Computed values

Task: estimate the PBEsol result for the SrAuBi2 (100) surface (P4/nmm) (9.5 Å thick layer).
Answer: surface energy 0.52 J/m2

Q: What does r2SCAN give for the Pd8AgGa2 (110) surface (C2/m) (11.4 Å thick layer)?
A: The surface energy is 1.58 J/m2.

Task: estimate the PET-MAD-S 1.6 (machine-learned potential) result for the Zr2InN (11-20) surface (R-3m) (9.8 Å thick layer).
Answer: surface energy 1.85 J/m2

Task: estimate the r²SCAN+D3(BJ) result for the Sc2ZrO (10-10) surface (P63/mmc) (8.2 Å thick layer).
Answer: surface energy 1.98 J/m2

Q: What does rev-vdW-DF2 give for the Ti2NbRu6Al3 (10-10) surface (P-3m1) (7.4 Å thick layer) (remark: doubtful: it includes the strain energy of another functional's geometry)?
A: The surface energy is 2.90 J/m2.

Q: What does PET-OMat-S (machine-learned potential) give for the (110) surface of Fe5Pt2PdNi2 (Pmmm) (6.4 Å film)?
A: The surface energy is 1.82 J/m2.

Task: estimate the r2SCAN result for the Ir5Pt (100) surface (Cmmm) (7.7 Å thick layer).
Answer: surface energy 2.99 J/m2

Task: estimate the PET-OMat-S (machine-learned potential) result for the (100) surface of Mg2CdZn2Se5 (I-4m2) (6.2 Å film).
Answer: surface energy 0.37 J/m2